First-principles data

Formula	Space group	System	Functional	Result
Al4GaAs2Sb3	Cm	(010) face, film 6.3 angstroms in thickness	DFT (r2SCAN)	calculated direct band gap 0.653 eV
Pb3SeTe2	Immm	(001) face, film 13.4 angstroms in thickness	DFT (r2SCAN)	conduction band minimum below the vacuum level 4.06 eV
AlCo2Fe2	R-3m	(0001) face, film 8.3 angstroms in thickness	DFT-PBEsol	specific surface energy 2.79 J m-2
Ta2AlC	R3m	neutral Ta interstitial, 28-atom cell	DFT (r2SCAN)	DOS within ~0.4 eV of EF 0.338 states/eV per atom
SnBa5S6	C2/m	neutral Ar at an interstitial site (Ar(i)), 36-atom cell, chemical potentials of the pure elements	DFT-PBEsol	defect formation enthalpy ΔHf 2.50 eV
Ni2ZrSi2	I4/mmm	Re dopant on a Ni site (Re(Ni)), 1 out of 10	PBEsol+DMFT	maximum PM-phase persistent d-shell moment 0.050 Bohr magnetons; highest instantaneous on-site magnetic moment of the d electrons 0.983 Bohr magnetons
Ga4CaO7	C2/c	Cu dopant on a Ga site (Cu(Ga)) (site 2 of 2), 1 out of 8	DD-PBE0	calculated largest Eg near the Fermi energy 3.674 eV; calculated E_gap (HOMO-LUMO) 3.674 eV; cell spin magnetic moment 2 Bohr magnetons; highest spin magnetic moment among all atomic sites 1.098 Bohr magnetons
Ge7C	Pmm2	Mn dopant on a Ge site (Mn(Ge)) (site 1 of 5), 1 out of 56	PET-OMat-S (machine-learned potential)	energy of substitution 1.31 eV
AlCoRuHf	F-43m	Ga dopant on an Al site (Ga(Al)), 1 out of 8	MACE-MPA-0 (machine-learned potential)	energy of substitution 0.49 eV
Rh2BaF12	P-1	free-standing 2D crystal, 1-layer-thick film	r²SCAN+D3(BJ)	average nearest-neighbour interatomic distance 1.921 Å; thickness between the outermost atoms 7.598 Å; a-axis lattice constant 4.874 Å; cell length b 4.939 Å
Co8Si	I4/mmm	-	SevenNet-0 (machine-learned potential)	average volume per atom 10.8 A^3/atom
WTiO4	I41md	-	PET-OMAD-S (machine-learned potential)	K0 238 GPa
CdO	Fm-3m	Cu dopant on a Cd site (Cu(Cd)), 1 out of 16	DFT (r2SCAN)	a-axis lattice constant 4.687 Å; mean distance between the dopant and its 6 nearest neighbours 2.223 Å; ΔV_atom/V_atom -1.233 %
MnZr3Sc3Sb2	P-62m	-	MACE-MPA-0 (machine-learned potential)	E_form -0.55 eV per atom
Y3Rh2NiIn3	P-62m	-	DFT (r2SCAN)	E_form -0.77 eV per atom
Al3Pt4Sc	R-3m	-	HSE12s	DOS within ~0.4 eV of EF 0.259 states/eV per atom